{"formula": "Ba3ZrTi2O9", "sg": "Pmm2", "case": "at 3 GPa", "xc": "GGA-PBEsol", "remark": "doubtful", "directional harmonic mean hole mass ⟨1/mh*⟩⁻¹ [m₀]": 1.261}
{"formula": "Li₃O₄V", "sg": "P2/c, #13", "xc": "GLLB-SC", "directional harmonic mean hole mass ⟨1/mh*⟩⁻¹ [m₀]": 1.859}
{"formula": "C6H2F4O2", "sg": "P21/c", "xc": "r2SCAN+rVV10", "remark": "doubtful", "directional harmonic mean hole mass ⟨1/mh*⟩⁻¹ [m₀]": 7.724}
{"formula": "Ca₂I₆Mn", "sg": "P-31m, #162", "xc": "r2SCAN+rVV10", "remark": "doubtful", "directional harmonic mean hole mass ⟨1/mh*⟩⁻¹ [m₀]": 1.093}